Computed values

tetragonal Ba₂IrGaN (P4/mmm, #123), O_{N} defect, 25% O
functional: r2SCAN
average of the 2 shortest interatomic distances from the doping site: 1.981 Å

orthorhombic Na₂AuCoO₄ (Amm2, #38), F_{O} defect (5-fold site), 1 in 16
functional: HSE06
remark: not the ground state; doubtful: a label or description may not fit the structure that was computed
average of the 2 shortest interatomic distances from the doping site: 2.171 Å

inverse perovskite Ti₃InN, Zr_{Ti} defect, 8.33% Zr
functional: r2SCAN
remark: doubtful: the cells may differ in a second way, such as a distortion that only some of them made, so their differences needn't come from the stated change
average of the 2 shortest interatomic distances from the doping site: 2.296 Å

triclinic Rb₂Sb₂SSe₃ (P1, #1), Cl_{Se} defect (site 2 of 3), 1 in 12
functional: HSE06
remark: doubtful: a label or description may not fit the structure that was computed
average of the 2 shortest interatomic distances from the doping site: 3.193 Å